With DFT (r2SCAN), we obtain for B1 NbC a unit cell dimension a of 4.482 Å. Experiment gives it a = 4.47 Å (298 K).
With r2SCAN+rVV10, we obtain for a 180° ferroelectric domain wall lying in the (10-10) plane of wurtzite Al$_{0.574}$Mg$_{0.213}$Hf$_{0.213}$N (the zigzag inversion boundary IDB*, one random arrangement of 216 sites) a single-domain lattice parameter a of 3.280 Å and a c (single domain) of 5.021 Å.
With DFT (r2SCAN), we obtain for layered hexagonal GaN co-doped with 4.17 cat% Ca and 2.08 cat% Nb, held flat (stress-free, one quasi-random Ga45Ca2NbN48 cell) (remark: not checked against measurements) an a-axis length of 3.339 Å and a unit-cell dimension along the c axis of 4.726 Å.
Calculations on a (100)-oriented TiO$_{2}$/SnO$_{2}$ superlattice in the rutile structure (5 and 1 cation planes in turn, stress-free, space group P2/m, the ideal rutile cell's axes) with DFT (LDA) (remark: not checked against measurements; the rutile cell can't hold a distortion that may lower it) yield a unit-cell dimension a of 4.589 Å, a b of 4.580 Å, a length of lattice vector c of 2.962 Å and a cell volume per formula unit of 31.13 Å3.